C substituting for Sb at the (110) antiphase boundary in gallium(III) antimonide [F-43m] (charge state -1) was studied in HSE06 on r2SCAN geometries (VASP) (remark: not checked against measurements), where its segregation energy (on the site nearest the fault plane, negative if bound) equals 0.194 eV and its segregation energy (on the lowest site near the fault, negative if bound) equals -0.011 eV. the gas-phase dissociative electron attachment e⁻ + MgCl(OSiMe3) → MgCl⁻ + OSiMe3 was studied in ωB97M-V//ωB97X-D3(BJ) (remark: not checked against measurements), where its thermochemical threshold energy at 0 K equals 3.34 eV. A Ga atom (bonded to 5 O; 3.82 Å from the defect) at an O vacancy (charge +2; the missing O was bonded to 2 In, 1 Ga and 1 Zn; nearest metals Ga at 2.2 Å, Zn at 2.4 Å, In at 2.4 Å, In at 3.0 Å and Zn at 3.4 Å) in amorphous InGaZnO4 was studied in HSE06 on r2SCAN geometries (remark: such values missed their lab check; a learned potential made the glass), where its quadrupole coupling C_Q of ⁷¹Ga equals 16.4 MHz. rock-salt MgO with 1 Be for Mg in 16 formula units ((001) film at -2% biaxial strain, space group Cm) was studied in GGA-PBEsol (remark: not checked against measurements), where its lowest zone-center optical phonon (32-atom cell, no LO-TO splitting) equals 175 cm-1 and its highest zone-center optical phonon (32-atom cell, no LO-TO splitting) equals 674 cm-1. the CH₂N(CH₂)CH₂C(CH₂)O* fragmentation step giving CH₂C(CH₂)O* + CH₂NCH₂* on an Cu(111) slab was studied in harmonic transition-state theory on r2SCAN+rVV10//rev-vdW-DF2 (remark: the same calculation in rev-vdW-DF2 missed its lab check on barriers), where its log10 of the forward rate constant in s⁻¹ (200 °C) equals 4.2, its log10 of the forward rate constant in s⁻¹ (300 °C) equals 5.8, its log10 of the forward rate constant in s⁻¹ (400 °C) equals 6.9 and its log10 of the backward rate constant in s⁻¹ (300 °C, per site at unit coverages) equals 1.4. Sn on Si's site next to Te on Si's site in diamond cubic Si [Fd-3m] (charge +2, atom: Sn with 3 Si at 2.52 Å and 1 Te at 2.83 Å, part of the defect) was studied in r2SCAN ΔSCF (remark: such values missed their lab check, which had only other elements; one k-point can split like atoms by about 0.3 eV), where its core-level Sn 3d binding-energy shift (relative to Sn on Si's site at charge 0) equals 1.19 eV, its initial-state part of the Sn 3d shift (relative to Sn on Si's site at charge 0) equals 1.18 eV and its final-state (screening) part of the Sn 3d shift (relative to Sn on Si's site at charge 0) equals 0.01 eV. Within RPBE, oxygen displaced off-center from the aluminum lattice site in Re₂Al [I4/mmm] (remark: not checked against measurements) is found to have a formation energy relative to that of O's most stable site (extreme Re-rich limit, where a native defect costs no energy) of 0.40 eV, a formation energy relative to that of O's most stable site (extreme Al-rich limit, where a native defect costs no energy) of 2.14 eV and a formation energy relative to that of O's most stable site (chemical potentials midway between their two extremes) of 1.27 eV. CH₃CH* → CH₂CH* + H* on the Si-terminated TaSi₂(10-12) surface was studied in optB88-vdW//rev-vdW-DF2 (remark: the same calculation in rev-vdW-DF2 missed its lab check), where its activation barrier from the adsorbed reactant equals 0.72 eV.